Computed values

| crystal | symmetry | system | functional | result |
|---|---|---|---|---|
| ordered Sn$_{0.25}$Ge$_{0.75}$ | P$\bar{4}$m2 | dilute solid solution of silver | DFT (r2SCAN) | E$_{sol}$(Ag) 1.43 eV; solution enthalpy ΔH$_{sol}$ of Ag at the solid solubility limit 1.43 eV; ΔV per Ag atom 2.8 Å^3 |
| LiMg3VO5 | Cm | - | r2SCAN+U | bulk modulus B$_{0}$ 160 GPa |
| Sr$_{2}$Sb$_{2}$O$_{7}$ | P$\bar{1}$ | - | hybrid DFT (HSE06) | calculated E$_{g}$ (direct) 3.57 eV |
| HfZrCuSi$_{4}$ | Cmcm | - | DFT (r2SCAN) | calculated density 6.71 g/cm³; E$_{hull}$ (compound itself excluded from the hull) 7 meV atom⁻¹; cohesive energy E$_{c}$ 5.50 eV per atom; DOS at E$_{F}$ 0.25 per eV per atom |